When Ruddlesden–Popper Sr3V2O7 is calculated with PBE, the bulk modulus is 146 GPa. When Pt1 Sc2 Si2 (C2/m) is calculated with r2SCAN, the volume is 17.3 Å³ per atom. When rocksalt common salt is calculated with PBE, the formation energy is -1.85 eV per atom. Experiment gives NaCl (Fm-3m) a formation enthalpy of -410.9 kJ/mol (rock salt (B1), 298 K). When Fe2 Na1 O4 Rb1 (P2_1) is calculated with r2SCAN, an upper bound, the barrier to reversing the polarisation is 34.8 meV per atom. When Ruddlesden-Popper SrSm2Al2O7 is calculated with HSE06 (remark: 4f levels left out), the calculated band gap is 5.09 eV. We ran PBE on K2NaBi (P63/mmc) and found that its volume is 40.8 Å³ per atom. We ran r2SCAN+rVV10 on Br1 Cl2 Cu3 (I4/mmm) and found that its density is 5.54 g/cm³, its energy above competing phases is 142 meV/atom and its cohesive energy is 3.11 eV/atom. When Br3 Ir5 Se6 (P1) is calculated with HSE06, the calculated least direct gap is 1.16 eV. We ran r2SCAN on B4 Ca2 Co3 Ni3 (P6/mmm) and found that its density is 6.13 g/cm³, its energy above competing phases is 46 meV/atom, its cohesive energy is 5.03 eV/atom and its states at Fermi level is 0.58 per eV per atom. When TiVCo4Si2 (P4/mmm) is calculated with r2SCAN, the largest atomic moment is 1.21 μB, the magnetisation is 0.64 T, the size of the spin polarisation at Fermi level is 99 % and the lead of parallel spins over the best other order is 51 meV per magnetic atom. When Sc2BeSi2 (P4/mbm) is calculated with r2SCAN, the shear modulus is 78 GPa and the Young's modulus is 187 GPa. We ran r2SCAN+rVV10 on Al1 Cl8 Nb1 (Cmcm) and found that its volume is 26.6 Å³ per atom.